Simulation summary

Zr2Si in I4/mcm, randomly placed Si vacancies, 6.2 per 100 lattice sites, or 19% of the Si sites; r2SCAN on PBEsol geometries; approximate percentage of the projected density of states at E_F on Zr atoms: 97 %; approximate percentage of the projected density of states at E_F on Si atoms: 3 %
cubic Al2Y in #227, randomly placed Y vacancies, 5.9 per 100 lattice sites, or 18% of the Y sites; r2SCAN on PBEsol geometries; approximate percentage of the projected density of states at E_F on Y atoms: 77 %; approximate percentage of the projected density of states at E_F on Al atoms: 23 %
orthorhombic NiSi in #62, randomly placed interstitial O atoms, 3.1 per 100 lattice sites; r2SCAN on PBEsol geometries (remark: a cell changed shape, which a film might not allow); approximate percentage of the projected density of states at E_F on Ni atoms: 81 %; approximate percentage of the projected density of states at E_F on Si atoms: 18 %; approximate percentage of the projected density of states at E_F on O atoms: 1 %
tetragonal CuAl2 in #140, randomly placed interstitial C atoms, 2.9 per 100 lattice sites; r2SCAN on PBEsol geometries; approximate percentage of the projected density of states at E_F on Cu atoms: 53 %; approximate percentage of the projected density of states at E_F on Al atoms: 43 %; approximate percentage of the projected density of states at E_F on C atoms: 4 %
amorphous Ti36W54N10 (a-Ti36W54N10), melt-quenched; r2SCAN on PBEsol geometries (remark: its elements have begun to separate, so it may depend on the cell's size; a learned potential made the glass); approximate fractional Ti character of the projected DOS at ε_F: 43 %; approximate fractional W character of the projected DOS at ε_F: 56 %; approximate fractional N character of the projected DOS at ε_F: 1 %
orthorhombic TiSi2 in #70, randomly placed P atoms on Si sites, 6.2 per 100 lattice sites, or 9% of the Si sites; r2SCAN on PBEsol geometries; approximate percentage of the projected density of states at E_F on Ti atoms: 82 %; approximate percentage of the projected density of states at E_F on Si atoms: 16 %; approximate percentage of the projected density of states at E_F on P atoms: 2 %
cubic RhAl in #221, randomly placed interstitial O atoms, 6.1 per 100 lattice sites; r2SCAN on PBEsol geometries; approximate percentage of the projected density of states at E_F on Rh atoms: 93 %; approximate percentage of the projected density of states at E_F on Al atoms: 4 %; approximate percentage of the projected density of states at E_F on O atoms: 3 %
TaN in P-6m2, randomly placed O atoms on N sites, 5.9 per 100 lattice sites, or 12% of the N sites; r2SCAN on PBEsol geometries; approximate percentage of the projected density of states at E_F on Ta atoms: 93 %; approximate percentage of the projected density of states at E_F on N atoms: 5 %; approximate percentage of the projected density of states at E_F on O atoms: 2 %